Computed values

| formula | case | method | remark | segregation energy from a substitutional site in bulk Ru (negative if bound) [eV] |
|---|---|---|---|---|
| Si at the (11-22)[1-100] symmetric tilt grain boundary of hcp Ru | best interstitial site found, one segregated atom per 0.95 nm² of boundary plane | r²SCAN | this method missed its lab check | 1.36 |